Calculated properties

Formula & Space group & System & Theory & Remark & Result \\
\hline
In$_2$AgNi$_2$ & - & (0001) film, about 10 Å thick, orientation given in the ordered crystal's axes, with aluminum in place of the outermost indium & DFT-r2SCAN & - & work function 4.6 eV \\
VCu$_2$SeS$_3$ & Cm & - & rev-vdW-DF2 & - & volume 21 Å³/atom \\
HfI4 & P-1 & neutral H interstitial, 30-atom cell & DFT (LDA) & - & net spin moment of the cell 1 μB; largest spin moment on one atom 0.207 μB \\
ZrTeS$_4$ & P2/m & sheet, 3-layer & EV93 & doubtful & mean electron effective mass 0.57 m_e \\